monoclinic SnGeS3Se (space group C2/m)
functional: DFT (LDA)
energy of mixing from Sn2S3Se and Ge2S3Se in the R-3m structure: 11.19 meV/atom
Poisson's ratio (Hill average): 0.251
longitudinal speed of sound in a polycrystal: 4.286 km/s
transverse speed of sound in a polycrystal: 2.473 km/s
elastic Debye temperature: 294.7 K